Calculated properties

Calculations on the (001) surface of B20 NiSi (P2₁3) (9.0 Å film) with DFT (PBE) yield a surface energy of 0.83 J/m².
With DFT (PBE), we obtain for the (001) surface of rock-salt LuN (9.5 Å film) a surface energy of 1.15 J/m².
Calculations on the (112̄0) surface of Al₂GaN₃ (P3m1) (9.4 Å film) with DFT (PBE) (remark: doubtful: it includes the strain energy of another functional's geometry) yield a surface energy of 2.12 J/m².
With DFT (PBEsol), we obtain for the (010) surface of Hf3TiN2 (Amm2) (3.7 Å film) a surface energy of 2.52 J/m².
Calculations on the (010) surface of RbInBr4 (P21/c) (7.2 Å film) with PET-MAD-S 1.6+D3(BJ) (machine-learned potential) yield a surface energy of 0.10 J/m².
With DFT (r2SCAN), we obtain for the (010) surface of TiSi (Cmmm) (8.3 Å film) a surface energy of 1.19 J/m².
With SevenNet-0 (machine-learned potential), we obtain for the (010) surface of ordered W₀.₅Mo₀.₅ (Cmmm) (4.4 Å film) a surface energy of 2.75 J/m².
Calculations on the (112̄0) surface of ZnCuO₂ (P3m1) (6.4 Å film) with MACE-MPA-0 (machine-learned potential) yield a surface energy of 0.70 J/m².
Calculations on the (112̄0) surface of α-GaLiO₂ (R3̄m) (8.7 Å film) with DFT (PBEsol) yield a surface energy of 1.64 J/m².
Calculations on the (110) surface of L10 CuNi (3.5 Å film) with DFT (r2SCAN) (remark: doubtful: it includes the strain energy of another functional's geometry) yield a surface energy of 2.15 J/m².
With DFT (r2SCAN), we obtain for the (11-20) surface of RhCo (P-6m2) (7.9 Å film) (remark: doubtful: it includes the strain energy of another functional's geometry) a surface energy of 2.32 J/m².
Calculations on the (010) surface of PtCoGeSi (Pmc2₁) (6.0 Å film) with DFT (r2SCAN) yield a surface energy of 1.92 J/m².
With DFT (LDA), we obtain for the (100) surface of SnPbTl₂Te₄ (C2/m) (14.8 Å film) (remark: doubtful: it includes the strain energy of another functional's geometry) a surface energy of 0.39 J/m².
Calculations on the (010) surface of CdSn₂SeTe₂ (P2₁/m) (4.4 Å film) with DFT (LDA) (remark: doubtful: it includes the strain energy of another functional's geometry) yield a surface energy of 0.26 J/m².
Calculations on the (101̄0) surface of L11 PtCo (4.6 Å film) with DFT (PBEsol) yield a surface energy of 2.26 J/m².
Calculations on the (010) surface of ordered In₀.₅Al₀.₅N (Cm) (8.3 Å film) with DFT (r2SCAN) yield a surface energy of 1.79 J/m².
With SevenNet-l3i5 (machine-learned potential), we obtain for the (001) surface of Bi₂In₂Ni₃ (C2/m) (15.6 Å film) a surface energy of 0.54 J/m².
With DFT (PBEsol), we obtain for the (110) surface of CaH₂ (Fm3̄m) (17.1 Å film) a surface energy of 0.64 J/m².
With DFT (r2SCAN), we obtain for the (112̄0) surface of ordered In₀.₅Al₀.₅P₀.₅As₀.₅ (R3m) (12.4 Å film) (remark: doubtful: it includes the strain energy of another functional's geometry) a surface energy of 0.66 J/m².
With DFT (r2SCAN), we obtain for the (100) surface of Hf4ZrC5 (C2/m) (18.9 Å film) (remark: doubtful: it includes the strain energy of another functional's geometry) a surface energy of 4.26 J/m².
With revPBE+D3(BJ), we obtain for the (100) surface of Ga₂InAs₃ (Imm2) (6.1 Å film) (remark: doubtful: it includes the strain energy of another functional's geometry) a surface energy of 0.89 J/m².
When Ni (Fm-3m) is measured, the mean surface energy is 1.86 J/m². With ADP (force field), we obtain for the (0001) surface of hcp Ni (8.0 Å film) a surface energy of 1.92 J/m².
Calculations on the (010) surface of MoHfP₂ (Imm2) (8.6 Å film) with DFT (LDA) (remark: doubtful: it includes the strain energy of another functional's geometry) yield a surface energy of 2.65 J/m².
Calculations on the (010) surface of Ga3AlP2As2 (Cm) (9.8 Å film) with DFT (r2SCAN) (remark: doubtful: it includes the strain energy of another functional's geometry) yield a surface energy of 0.83 J/m².
With DFT (PBE), we obtain for the (112̄0) surface of GeSi₃C₃Sn (P3m1) (5.1 Å film) a surface energy of 1.01 J/m².
Calculations on the (001) surface of MoTa₂Si₆ (C222) (6.5 Å film) with PET-MAD-S 1.6 (machine-learned potential) yield a surface energy of 2.37 J/m².
As measured, the (110) surface of ZnSe (F-43m) has a surface energy of 0.6 J/m² ((110) face, fracture energy, fracture experiments). With DFT (LDA), we obtain for the (110) surface of zinc-blende ZnSe (F-43m) (11.8 Å film) a surface energy of 0.53 J/m².
Calculations on the (100) surface of ε-SnAg₃ (Pmmn) (7.2 Å film) with DFT (LDA) (remark: doubtful: it includes the strain energy of another functional's geometry) yield a surface energy of 0.94 J/m².
In the lab, SiO2 (phase not stated) shows a mean surface energy of 0.287 J/m². Calculations on the (110) surface of orthorhombic tridymite (SiO₂) (C222₁) (4.4 Å film) with MACE-MPA-0 (machine-learned potential) yield a surface energy of 0.57 J/m².
With PET-OMat-S+D3(BJ) (machine-learned potential), we obtain for the (112̄0) surface of 15R-ZnS (R3m) (5.7 Å film) a surface energy of 0.69 J/m².
Calculations on the (001) surface of alpha-PdBi₂ (22.4 Å film) with DFT (PBE) yield a surface energy of 0.40 J/m².
With DFT (PBE), we obtain for the (100) surface of NiCoFe₂ (Imm2) (7.4 Å film) a surface energy of 2.17 J/m².